First-principles data

formula, symmetry, functional, median energy of the optical transitions [eV]
LiMg2InSe4, Ama2, hybrid DFT (HSE06), 6.818